Simulation summary

| Crystal | Case | Method | Remark | Result |
|---|---|---|---|---|
| adsorbed Al(CH₃)₂Cl on the Al/Ni-terminated (110) surface of NiAl at a cyclopentadienyl precoverage of 3.7 nm⁻² | in-plane cell area 1.64 nm² | RPBE//rev-vdW-DF2 | the same calculation in rev-vdW-DF2 missed its lab check on clean surfaces | adsorption energy ΔE_ads (exothermic negative) 0.08 eV |
| Mo(acac)3 adsorbed on Mo(110) precovered with 6.8 O per nm² | 1.75 nm² cell, acac: acetylacetonate | optB88-vdW//rev-vdW-DF2 | the same calculation in rev-vdW-DF2 missed its lab check on clean surfaces | adsorption energy ΔE_ads (exothermic negative) -4.94 eV; adsorption energy penalty vs. the clean surface (positive = weaker binding) 1.56 eV |